Computed values

crystal & space group & theory & result \\
\hline
CuMgMn3O8 & C2/m & r2SCAN+U & energy of formation -1.8 eV per atom \\
Zn$_4$Cu$_2$Y & I4/mmm, no. 139 & r2SCAN & mean Bader basin volume (Y) 15.1 Å³; mean Bader basin volume (Cu) 14.2 Å³; mean Bader basin volume (Zn) 15.6 Å³ \\
Ga$_2$PdLa$_2$ & C2/m, no. 12 & r2SCAN & electrons per atom (filled shells, Ga 4s) 1.1; band centre from the Fermi level (filled shells, Ga 4s) -6.23 eV; electrons per atom (filled shells, Ga 4p) 2.1; band centre from the Fermi level (filled shells, Ga 4p) -2.00 eV \\
GaZn$_3$Ag$_4$La$_2$ & P-4m2, no. 115 & r2SCAN & volume 21 Å³ per atom \\
In$_3$AuPd$_{12}$ & P4/mmm, no. 123 & r2SCAN & plasma frequency 4.01 eV; rms Fermi velocity 3.80 ×10⁵ m/s; resistivity times mean free path 14.6 ×10⁻¹⁶ Ω m²; lowest plasma frequency 3.59 eV; highest plasma frequency 4.20 eV; resistivity times mean free path along best axis 13.4 ×10⁻¹⁶ Ω m² \\
Mg$_2$RbCl$_5$ & Cmcm, no. 63 & r2SCAN+rVV10 & field gradient Vzz (Rb) -3.59 ×10²¹ V/m²; field gradient's asymmetry (Rb) 0.34; quadrupole coupling size (Rb) 11.6 MHz; highest NQR line (Rb) 5.91 MHz; field gradient Vzz (Mg) 1.40 ×10²¹ V/m²; field gradient's asymmetry (Mg) 0.40 \\
Ni$_3$As$_2$O$_8$ & P-1, no. 2 & r2SCAN+U & mean Bader basin volume (Ni) 9.2 Å³; mean Bader basin volume (As) 7.4 Å³; mean Bader basin volume (O) 12.2 Å³ \\
La6AlBi & P4/mmm & r2SCAN & hydrostatic bulk modulus 41.3 GPa \\
AuPt$_2$Mg$_3$GdLa$_2$ & Amm2, no. 38 & r2SCAN & electrons per atom (filled shells, Gd 4f) 7.1; band centre from the Fermi level (filled shells, Gd 4f) -5.61 eV; electrons per atom (filled shells, Pt 5d) 9.0; band centre from the Fermi level (filled shells, Pt 5d) -3.44 eV; electrons per atom (filled shells, Au 5d) 9.7; band centre from the Fermi level (filled shells, Au 5d) -5.21 eV \\
RbLi7Si2O8 & C2/m & r2SCAN & electron density of states mass 0.57 m_e; effective density of conduction states at 300 K 1.1e+19 per cm³; distance to the next conduction band 1.12 eV; hole mass 8.8 m_e; hole density of states mass 10 m_e; effective density of valence states at 300 K 8.2e+20 per cm³ \\
Cu$_5$Si & Cm, no. 8 & r2SCAN & states at the Fermi level per eV per atom of its element (Cu 3d) 0.10; states at the Fermi level per eV per atom of its element (Si 3p) 0.37 \\
Cu₂BiNaF₈ & I422 & r2SCAN & calculated least direct gap 2.29 eV; calculated band gap with spin-orbit coupling 2.22 eV \\
K2Pt(NO2)4Br2 & P21/c & r2SCAN & field gradient Vzz (K) -0.76 ×10²¹ V/m²; field gradient's asymmetry (K) 0.67; quadrupole coupling size (K) 1.11 MHz; highest NQR line (K) 0.593 MHz; field gradient Vzz (Br) 59.8 ×10²¹ V/m²; field gradient's asymmetry (Br) 0.03 \\
Ni$_2$Gd$_3$ & C2/m, no. 12 & r2SCAN & states at the Fermi level per eV per atom of its element (Gd 5d) 0.86; states at the Fermi level per eV per atom of its element (Gd 4f) 0.029; states at the Fermi level per eV per atom of its element (Ni 3d) 0.36 \\
C$_6$H$_{10}$S$_2$ & P2$_1$/c, no. 14 & r2SCAN+rVV10 & hole mass (at 2° from a) 0.91 m_e; hole mass (along b) 2.5 m_e; hole mass (at 2° from the normal to the ab plane) 8.5 m_e \\
GaPt$_4$Sr$_2$As$_3$ & P-4m2, no. 115 & r2SCAN & resistivity times mean free path along worst axis 35.7 ×10⁻¹⁶ Ω m² \\